Calculated properties

Compound & Space group & Case & Functional & Remark & Result \\
\hline
Al₅Co₄Mo & P4/mmm & - & r2SCAN & - & cell volume per atom 12.0 A^3/atom \\
HgPb₃STe₃ & R3m & - & MACE-MPA-0 (machine-learned potential) & without LO-TO splitting & highest-frequency Γ mode without LO–TO splitting 194 1/cm \\
PbCd2S3 & P3m1 & - & N12 & - & ΔH_f -0.44 eV atom⁻¹ \\
Hf3Mo2C2N3 & R3m & at 7.5 GPa & PBEsol & - & cell volume per atom 10.8 A^3/atom \\
V₂NbSe₄Te₂ & P3m1 & spins alternating (11-20) planes & MS-B86bl & - & magnetic moment 0.00 Bohr magnetons per atom \\
La2Pt4InSi3 & P-4m2 & - & TASK & doubtful & density of states N(E) averaged over approximately E_F ± 0.2 eV 0.411 states/eV per atom \\
CuPt₁₂Ti₃ & P4/mmm & - & HSE06 & - & calculated electronic band gap 0.00 eV \\
TiTe₃ & P4/mmm & +1% biaxial strain in the (110) plane & r2SCAN & - & calculated electronic band gap 0.00 eV \\